| crystal | system | theory | remark | result |
|---|---|---|---|---|
| 4H-SiC(0001):H (1 H per top Si) | etch step (*C)3Si• + C2F6(g) → (*C)3SiF + CF3(CF2)(g) (the dangling bond taking F from C2F6), periodic slab with a lateral area of 0.98 nm² | r²SCAN+rVV10 | on the hexagonally stacked one of this polytype's two terraces | Si-F distance at the transition state (a bond that the reaction forms) 2.17 Å; fluorine–carbon separation in the transition state for the bond that breaks 1.63 Å; TS imaginary frequency (lower bound) 680 cm⁻¹ |
| hydrogen-passivated Si(100)-2×1 surface with one hydrogen atom on each dimer atom | etch step (*Si)2(*SiH)Si• + NF3(g) → (*Si)2(*SiH)SiF + NF2(g) (the dangling bond taking F from NF3), periodic slab with a lateral area of 1.18 nm² | r²SCAN+rVV10 | - | Si-F distance at the transition state (a bond that the reaction forms) 2.59 Å; fluorine–nitrogen separation in the transition state for the bond that breaks 1.53 Å; TS imaginary frequency (lower bound) 424 cm⁻¹ |
| amorphous SiO2 surface bearing 1.4 free OH groups per square nanometer | etch step (*O)3Si(OH) + HF(g) + NH3(g) → (*O)2SiF(OH) + *OH + NH3(g) (HF breaking the Si-O back bond, with NH3 as the proton's relay), Si site with initial Si-O bond lengths of 1.62, 1.63, 1.65 and 1.66 Å, cleavage of the 1.66 Å bond, 1.45 nm² surface cell | r²SCAN+rVV10 | one patch of a glass that a learned potential made; one site of one small amorphous model; the saddle covers only a later part of the step; the saddle may be that of another motion; the surface is metastable, as it has a lower form | Si-F distance at the transition state (a bond that the reaction forms) 1.67 Å; N-H distance at the transition state (a bond that the reaction forms) 1.04 Å; O-H distance at the transition state (a bond that the reaction forms) 2.21 Å; fluorine–hydrogen separation in the transition state for the bond that breaks 2.59 Å; nitrogen–hydrogen separation in the transition state for the bond that breaks 1.03 Å; silicon–oxygen separation in the transition state for the bond that breaks 1.84 Å |